Simulation summary

SiMe2(NMe2)2 adsorbed on hydroxylated monoclinic HfO2(001), with 7.6 bridging OH per nm², molecularly adsorbed at 0.95 per nm² / r2SCAN+rVV10 / deformation energy of the surface 0.14 eV / deformation energy of the adsorbate 0.15 eV / interaction energy of the deformed adsorbate and surface -1.34 eV / nonlocal dispersion term of the adsorption energy -0.62 eV
rutile TiO2 (P42/mnm), vanadium (V, which isn't a vacancy) on Ti's site, charge -1, spin 1, about D2h symmetry, nucleus: O with 2 Ti at 1.89 to 1.92 Å and 1 V at 2.01 Å, 2.01 Å from the atom with the most spin, mean of 4 alike / hybrid DFT (HSE06) / principal ¹⁷O hyperfine value (smallest in size) 1.34 MHz / principal ¹⁷O hyperfine value (middle in size) 3.38 MHz / principal ¹⁷O hyperfine value (largest in size) 4.95 MHz / core-polarization part of the isotropic ¹⁷O hyperfine coupling -0.11 MHz